When Fᵢ migration in rutile SnO₂ (P4₂/mnm) (path: the lowest for long-range travel along one line, charge +1) is calculated with r2SCAN (remark: a rival form or path lies close; not checked against measurements), the ΔV_m (> 0 if the migration barrier rises under compression) is 0.7 Å³, the dE_m/dε for in-plane biaxial strain, (001) plane (ε > 0 in tension) is -32 meV/%, the lowest (signed) strain coefficient of the migration energy among orientations, under uniaxial tension along [100] is -19 meV/% and the maximum strain derivative of the migration barrier over orientations, uniaxial stress along [100] (tensile strain positive) is 6 meV/%.

When diffusion of Mg-site Al via Mg vacancies in MgO (Fm3̄m) (path: the lowest for long-range travel, charge -1) is calculated with HSE06 (remark: a rival form or path lies close; not checked against measurements), the ΔV_m (> 0 if the migration barrier rises under compression) is 6.3 Å³, the strain derivative of the migration barrier for biaxial strain in the (001) plane (tensile positive), minimum over orientations is -102 meV/%, the maximum ∂E_m/∂ε_biax over orientations, (001) plane, tensile strain positive is -84 meV/%, the lowest (signed) strain coefficient of the migration energy among orientations, under uniaxial tension along [110] is -103 meV/% and the maximum strain derivative of the migration barrier over orientations, uniaxial stress along [110] (tensile strain positive) is 6 meV/%.

When N migration by the interstitial mechanism in fcc Ir (Fm-3m) (path: the lowest for long-range travel) is calculated with PBEsol (remark: this method missed its lab check), the ΔV_m (> 0 if the migration barrier rises under compression) is 0.5 Å³, the strain derivative of the migration barrier for biaxial strain in the (111) plane (tensile positive), minimum over orientations is -164 meV/%, the maximum ∂E_m/∂ε_biax over orientations, (111) plane, tensile strain positive is 31 meV/% and the dE_m/dε (uniaxial stress ∥ [100], tensile ε > 0) is -5 meV/%.

We ran PBEsol on diffusion of Ga-site B via Ga vacancies in zinc blende GaAs (path: the lowest for long-range travel, charge -3) (remark: the same calculation in r2SCAN missed its lab check) and found that its ΔV_m (> 0 if the migration barrier rises under compression) is 10.0 Å³, its strain derivative of the migration barrier for biaxial strain in the (001) plane (tensile positive), minimum over orientations is -90 meV/%, its maximum ∂E_m/∂ε_biax over orientations, (001) plane, tensile strain positive is -12 meV/%, its lowest (signed) strain coefficient of the migration energy among orientations, under uniaxial tension along [110] is -78 meV/% and its maximum strain derivative of the migration barrier over orientations, uniaxial stress along [110] (tensile strain positive) is 0 meV/%.

When K migration by the interstitial mechanism in HfZrO4 (Pc) (an ordered alloy, path: the lowest for long-range travel along one line, charge +1) is calculated with PBEsol (remark: a rival form or path lies close; not checked against measurements), the ΔV_m (> 0 if the migration barrier rises under compression) is 2.1 Å³, the dE_m/dε for in-plane biaxial strain, (001) plane (ε > 0 in tension) is 67 meV/% and the dE_m/dε (uniaxial stress ∥ [100], tensile ε > 0) is 47 meV/%.

We ran HSE06 on diffusion of Zr-site Hf via Zr vacancies in monoclinic ZrO₂ (path: the lowest for long-range travel along one line, charge -4) (remark: a rival form or path lies close; not checked against measurements) and found that its ΔV_m (> 0 if the migration barrier rises under compression) is -1.9 Å³, its dE_m/dε for in-plane biaxial strain, (001) plane (ε > 0 in tension) is -32 meV/% and its dE_m/dε (uniaxial stress ∥ [100], tensile ε > 0) is -14 meV/%.

We ran PBEsol on diffusion of Ta-site Mn via Ta vacancies in alpha-Ta (path: the lowest for long-range travel) (remark: this method missed its lab check) and found that its ΔV_m (> 0 if the migration barrier rises under compression) is 3.4 Å³, its strain derivative of the migration barrier for biaxial strain in the (110) plane (tensile positive), minimum over orientations is -54 meV/%, its maximum ∂E_m/∂ε_biax over orientations, (110) plane, tensile strain positive is -29 meV/% and its dE_m/dε (uniaxial stress ∥ [100], tensile ε > 0) is -11 meV/%.

When Clᵢ migration in beta-Ga₂O₃ (path: the lowest for long-range travel along one line, charge -1) is calculated with PBEsol (remark: a rival form or path lies close; not checked against measurements), the ΔV_m (> 0 if the migration barrier rises under compression) is 0.0 Å³, the dE_m/dε for in-plane biaxial strain, (001) plane (ε > 0 in tension) is -16 meV/% and the dE_m/dε (uniaxial stress ∥ [100], tensile ε > 0) is 22 meV/%.

We ran r2SCAN on diffusion of Ni-site Mo via Ni vacancies in B31 NiSi (path: the lowest for long-range travel along one line) (remark: a rival form or path lies close; not checked against measurements) and found that its ΔV_m (> 0 if the migration barrier rises under compression) is 9.2 Å³, its dE_m/dε for in-plane biaxial strain, (001) plane (ε > 0 in tension) is -9 meV/% and its dE_m/dε (uniaxial stress ∥ [100], tensile ε > 0) is 29 meV/%.

When W migration by the vacancy mechanism in HfO2 (Pca21) (path: the lowest for long-range travel along one line, on Hf's site, paired with a vacancy of Hf, charge -2) is calculated with HSE06 (remark: a rival form or path lies close; not checked against measurements), the ΔV_m (> 0 if the migration barrier rises under compression) is -0.7 Å³, the dE_m/dε for in-plane biaxial strain, (001) plane (ε > 0 in tension) is 166 meV/% and the dE_m/dε (uniaxial stress ∥ [100], tensile ε > 0) is -9 meV/%.

When diffusion of Al-site Sn via Al vacancies in alpha-Al (path: the lowest for long-range travel) is calculated with r2SCAN (remark: the same calculation in PBEsol missed its lab check), the ΔV_m (> 0 if the migration barrier rises under compression) is 4.3 Å³, the strain derivative of the migration barrier for biaxial strain in the (111) plane (tensile positive), minimum over orientations is -42 meV/%, the maximum ∂E_m/∂ε_biax over orientations, (111) plane, tensile strain positive is -16 meV/%, the lowest (signed) strain coefficient of the migration energy among orientations, under uniaxial tension along [100] is -54 meV/% and the maximum strain derivative of the migration barrier over orientations, uniaxial stress along [100] (tensile strain positive) is 23 meV/%.

We ran PBEsol on Cuᵢ migration in rhombohedral LaAlO₃ (path: the lowest for long-range travel, charge +1) (remark: rough, as the host's stress is far from linear; a rival form or path lies close; an unconfirmed saddle; not checked against measurements) and found that its ΔV_m (> 0 if the migration barrier rises under compression) is 3.5 Å³, its dE_m/dε for in-plane biaxial strain, (001) plane (ε > 0 in tension) is -13 meV/%, its lowest (signed) strain coefficient of the migration energy among orientations, under uniaxial tension along [100] is -5 meV/% and its maximum strain derivative of the migration barrier over orientations, uniaxial stress along [100] (tensile strain positive) is 3 meV/%.